formula	space group	case	experiment	theory	theoretical direct gap E_g,dir [eV]
gamma-CuI	F-43m	-	band gap = 2.95 eV (sphalerite, 298 K, direct)	rVV10	1.001
ordered Mg0.5Cd0.5S0.5Se0.5	Pmn21	-	-	HSEsol	2.283
SrAg2Te2	C2/c	(001) surface, 10.1 Å film	-	r2SCAN	1.926
AlB2N3	P63/mcm	2D sheet, 2 layers	-	N12	3.539
Ta2WMoO11	R3m	-	-	HSE06	4.181
ordered In0.5Ga0.5S0.5Se0.5	Pmn21	-	-	HSE06	2.304
CsTeSe3	P21/c	-	-	HISS	2.086
(100) ordered InP0.2As0.8 surface	Imm2	8.5 Å film	-	HSE03	1.414
(100) Al2TeSe4 surface	I4/m	11.2 Å film	-	r2SCAN+D4	1.461
(010) ordered AlP0.4As0.4Sb0.2 surface	Cm	6.0 Å film	-	HSE06	1.016
CsSnSb	P63mc	-	-	HSE06	0.611
Sb6SSe3Te5	Cm	2D sheet, 2 layers	-	r2SCAN+D3(BJ)	0.558
(11-20) LaTlSSe surface	R3m	4.3 Å film	-	N12-SX	3.278
(110) Ca4PbTe5 surface	I4/mmm	9.5 Å film	-	vdW-DF3-opt2	1.196
(11-20) ZnSe surface	R3m	6.0 Å film	bulk ZnSe (F-43m): band gap = 2.7 eV (bulk)	HSEsol	3.101
(100) HgZn2SSe2 surface	I-4m2	6.0 Å film	-	N12-SX	2.061